Simulation summary

the reaction Al(C2H5)3* → Al(C2H5)2* + C2H5* on Al/Ir-terminated IrAl(110) precovered with 9.8 F per nm², 1.02 nm² cell by optB88-vdW//rev-vdW-DF2 (remark: the same calculation in rev-vdW-DF2 missed its lab check on clean surfaces' barriers; the surface itself rearranges; an adsorbed state may be short-lived; it may split as it lands; the layer has a lower arrangement that the search missed; the saddle has no imaginary mode on a rigid slab; the search may have missed a lower arrangement of the layer; may include a further rebuilding of the surface) → activation energy (E_a) relative to the adsorbed reactant state 0.01 eV
non-crystalline In-Ga oxide of metal composition In:Ga = 1:5, O atom (of a hydroxyl; neighbours Ga at 2.02 Å (which has 5 O), In at 2.11 Å (5 O); H at 0.979 Å; 0.98 Å from the defect) at interstitial H (charge -1; as a hydroxyl; nearest metals Ga at 2.4 Å, Ga at 2.5 Å, In at 2.6 Å, Ga at 3.0 Å and Ga at 3.1 Å) by LAK on r²SCAN geometries (remark: such values missed their lab check; a learned potential made the glass; metals trap two of the electrons, and in HSE06 such forms are almost never as stable as charge +1) → ¹⁷O quadrupole coupling constant (C_Q) 6.43 MHz, EFG asymmetry parameter η 0.70
Si2N2O [Cmc21], sinoite, c < b < a, (100) plane sheared along [001], other stress components allowed to relax by r²SCAN → true (Cauchy) shear stress when sheared by 1.4% 0.90 GPa, true (Cauchy) shear stress when sheared by 3.5% 2.25 GPa, true (Cauchy) shear stress when sheared by 7% 4.51 GPa, true (Cauchy) shear stress when sheared by 10.5% 6.78 GPa, true (Cauchy) shear stress when sheared by 14% 9.08 GPa, true (Cauchy) shear stress when sheared by 17.5% 11.4 GPa
anatase (TiO2), point defect Co_Ti, overall spin moment 2 μB when the defect charge is +1, 1 μB when it is 0 by DD-r²SCAN (remark: the same atoms are lower as another defect) → offset ΔQ of the potential energy curve minima for charge states +1 and 0 2.57 amu^½ Å, maximum atomic displacement between charge states +1 and 0 0.28 Å
initially bare 4H-SiC(11-20), after adsorbing 18.6 F per nm², 1.07 nm² cell by r²SCAN+rVV10 (remark: a rebuilt layer, which a real surface needn't reach; this method missed its lab check on level shifts) → highest occupied state of the slab's upper half relative to the vacuum level -7.06 eV, lowest empty level of the top half of the slab, measured from vacuum -5.30 eV
SiO2(101) (α-cristobalite, single SiOH: 4.9 nm⁻²), O atom (in C9H17N2O3Zr; bonded to 2 O) of the adsorbed product of the step O-Zr(C5H5)(NMe2)2* + O3 → O-Zr(NMe2)2(C5H5O3)* (earlier: ZrCp(NMe2)3 binds at O-H and loses NMe2 as HNMe2), adsorbed at a surface density of 0.61 × 10¹⁴ per cm² by r²SCAN ΔSCF on r²SCAN+rVV10 geometries (remark: not checked against measurements; the product may have lower forms) → initial-state part of the O 1s shift (relative to O bonded to 2 O in gaseous O3) -4.21 eV
pristine GaN (10-10) facet, O atom (bonded to C; one of 5 alike) of intact adsorbed Mo(CO)6, adsorbed at a surface density of 1.01 × 10¹⁴ per cm² by HSE06 ΔSCF on r²SCAN+rVV10 geometries (remark: not checked against measurements) → ΔE_B(O 1s) vs. O bonded to C in gas-phase molybdenum hexacarbonyl -1.26 eV
GaF3(01-12) plus one GaF3 unit, reaction Ga(OCH3)2* + F* + CH3OH(g) → Ga(OCH3)3* + HF(g) at the added Ga atom (originally bonded to 6 F), surface unit cell of 2.01 nm² by r²SCAN+rVV10 (remark: not checked against measurements) → energy change on ligand uptake -0.11 eV
polar orthorhombic (Pca21) Hf0.5Zr0.5O2 with Lu on 6.25% of the cation sites and compensating vacancies on 1.56% of the O sites, (001) epitaxial film, 0% biaxial strain, alloy modeled by one Hf15Zr15Lu2O63 SQS, polarization reversal of 32 formula units along the lowest path found without constraints by r²SCAN+rVV10 → V_TS per cation 33.84 Å³, computed E_gap (at the transition state) 4.11 eV
(111) face of bare nickel, ordered monolayer of the phosphonic acid C12H11O3P (R-PO(OH)2 → RPO3H* + ½ H2, R = biphenyl-4-yl), molecular coverage 3.85 nm⁻², 2 per periodic cell by rev-vdW-DF2 (remark: not checked against measurements; uncertain by about 0.2 μB) → change in slab spin moment due to the molecular overlayer (ferromagnetic state) 0.2 μB per molecule
non-crystalline Ga-Zn oxide of metal composition Ga:Zn = 1:5, O vacancy holding one H (charge 0; with one electron trapped on metals) by LAK on r²SCAN geometries (remark: not checked against measurements; a learned potential made the glass; such forms are almost never the stable ones; most sites may ionize in a larger cell; some sites aren't minima in HSE06) → site-averaged root-mean-square width of the overall ESR hyperfine envelope from In, Ga and H nuclei (25 sites) 41.9 mT, smallest overall electron spin resonance rms line width due to In, Ga and H hyperfine structure among 25 sites 0.5 mT, standard deviation σ of the entire electron paramagnetic resonance spectrum due to indium, gallium and hydrogen hyperfine splittings, largest of 25 sites 144.9 mT, 1σ variation in the total rms hyperfine broadening of the ESR spectrum by In, Ga and H nuclei over 25 sites 45.4 mT
Si–Si bond-breaking reaction of NH4⁺/F⁻ with SiH2(OH)-SiH3, a cluster model for silicon, in water, 1 M pre-complexed etchant, +3 explicit H2O, associative route by r²SCAN-D4/SMD//B3LYP-D4 (remark: this method missed its lab check) → reactant-complex free energy at 25 °C, referenced to the free reactants 14.0 kJ/mol, free energy of the Si–F bond-forming transition state TS1 relative to the isolated reactants at 25 °C 40.3 kJ/mol, free energy of intermediate 1 (adduct) at 25 °C with respect to the separated reactants 30.9 kJ/mol, Gibbs energy change from the separated reactants to transition state 2 (Si–Si bond scission) at 25 °C 57.0 kJ/mol, ΔG of the second intermediate vs. separated reactants (bond broken, new group bound to the center, 25 °C) 40.0 kJ/mol, relative Gibbs energy of the post-reaction complex (25 °C, separated reactants as zero) -80.2 kJ/mol
MeCp adsorbed on Al-terminated D023-ZrAl3(110) by rev-vdW-DF2 → shortest C–Al bond length between adsorbate and surface 2.18 Å, length of the longest C-C bond within the adsorbed species 1.49 Å
wurtzite AlN [P63mc], Sc_Al–B_Al complex, charge +1, spin 1/2, about Cs symmetry, nucleus: Al with 4 N at 1.86 to 1.89 Å, 1.89 Å from the atom with the most spin, mean of 2 alike by HSE → ²⁷Al quadrupolar coupling constant -4.34 MHz, EFG asymmetry parameter η 0.85, net unpaired spin inside the atomic Voronoi polyhedron 0.000 electrons, PAW-sphere s spin population of the atom -0.003 electrons, l = 1 component of the spin population in the atom's PAW sphere -0.005 electrons, atomic d spin population ρ_d (PAW sphere) 0.005 electrons
O_2Ge≡Si• near the interface of SiO2 on Ge(001), 1.1 Å into the amorphous SiO2 from interface 2, total charge 0, reaction: Si• + HCl → Si-Cl + H by HISS (remark: one path at one site in one model; not checked against measurements) → E_a (forward) 0.26 eV
clean m-ZrO2(-111), C atom (in C4H10N; bonded to 2 H, N and C; one of 2 alike) of reacted Ta(NtBu)(NEt2)3 (split into C12H29N3Ta (on O and Zr) and C4H10N (on Zr)), adsorbed at a surface density of 0.56 × 10¹⁴ per cm² by PBEsol ΔSCF on r²SCAN+rVV10 geometries (remark: not checked against measurements; other products may be lower) → core-level C 1s binding-energy shift (relative to C bonded to 2 H, N and C in gaseous Ta(NtBu)(NEt2)3, a mean over 6 such atoms) -0.66 eV